DFT results

## Ag2HgSnSe3S(1 1 0) [#8], terminated by a half-occupied layer of Hg over Se, from the bulk band edges
HSE06 results
ionization potential: 5.68 eV

## Sr3WO6(1 0 -1) [#14], terminated by O over O, O and Sr, from the bulk band edges
r2SCAN results
ionization potential: 5.94 eV

## InAs, arsenic antisite on the indium site (AsIn)
r²SCAN+rVV10 with HSE06 band edges results
remark: further charges may be stable
N_unpaired (q = +2): 0.00
N_unpaired (q = +1): 1

## HfCoSi [#62], Fe as a dilute alloying solute
r2SCAN results
remark: it replaces Co; with a chemical potential of -0.61 eV for the replaced atom
solution energy relative to the elemental solute: -0.07 eV

## MgCd4S5 [I-4], neutral Mg vacancy, Mg-rich
r²SCAN+rVV10 results
formation enthalpy: 6.02 eV

## Pt2PdSn(1 0 0) [#123], terminated by a half-occupied layer of PtPd over PtSn
r2SCAN results
directionally averaged tensile surface stress: 1.0 N/m

## A15 Nb3Ge [Pm-3n], dilute P solute
r2SCAN results
remark: it replaces Ge; with a chemical potential of -1.53 eV for the replaced atom
solution energy relative to the elemental solute: -2.20 eV

## CuAuSe4 [#11], antimony substituting for selenium (SbSe), Wyckoff position 4f (0.1, 0.5, 0.31)
r²SCAN with HSE06 band edges results
(-/0) charge transition level above the VBM: 0.08 eV
(-/0) charge transition level below the CBM: 0.40 eV

## orthorhombic LiTiO(PO4), (0 1 0)-oriented surface, terminated by a half-occupied layer of Li over O, from the bulk band edges
r2SCAN results
electron affinity (EA): 3.28 eV

## scheelite-type YVO4(0 0 1), terminated by 2 O over YV, from the bulk band edges
HSE06 results
electron affinity (EA): 3.91 eV

## Fe5Ga(1 1 0) [#65], terminated by a half-occupied layer of Ga over Fe
r2SCAN results
WF: 4.46 eV

## Zr2Ni2InSb(1 0 1) [#122], terminated by Ni over ZrSb, from the bulk band edges
HSE06 results
ionization potential: 4.25 eV